Computed values

[LAK on r2SCAN geometries] a-InGaZnO (In:Ga:Zn = 4:2:3), O atom (bonded to 1 In and 2 Zn; 3.91 Å from the defect) at an O vacancy (charge +2; the missing O was bonded to 2 In and 2 Zn; nearest metals Zn at 2.3 Å, In at 2.5 Å, Zn at 2.6 Å, In at 3.1 Å and In at 3.3 Å) (remark: such values missed their lab check; a learned potential made the glass): C_Q (e²qQ/h) of ¹⁷O = 4.44 MHz
[DFT-r2SCAN] wurtzite AlN [P63mc], Ge on Al's site, net spin 1 μB at charge 0 and 0 μB at charge -1 (remark: one charge is never the lowest (negative U)): ΔQ (0/-1) = 3.93 amu^½ Å, maximum displacement of any atom between the q = 0 and q = -1 geometries = 0.73 Å
[HSE06 on r2SCAN+rVV10 geometries] Ge in place of Zr at the 180° domain wall on (010) in polar orthorhombic (Pca21) ZrO2, with the tetragonal pattern kept and the polar layers in register, charge 0, defect at (0, 0, 0) of the non-polar parent's cell, one defect per 54 Å² of wall, wall moving with oxygen staying in its cation tetrahedron (remark: not checked against measurements; the wall slides freely from some places): overall DW propagation barrier across the defect site (easier direction) = 0.702 eV, highest overall energy barrier for domain-wall motion past the defect in the harder direction = 0.703 eV
[PBEsol (partly with r2SCAN force constants) + T-matrix and Boltzmann transport] 3C-SiC [F-43m], Rh on C's site, charge +1, no free-carrier scattering, 1e20 defects/cm³, 300 K, relaxation-time approximation (remark: the same calculation in r2SCAN missed its lab check on dopants that give free carriers; the defect's scattering is probably a little low; may not be converged in the phonon mesh; from a small supercell, whose images affect the defect strongly): vibrational frequency below which modes carry 50% of the phonon heat flux = 4.8 THz, Λph at 50% cumulative κph = 230 nm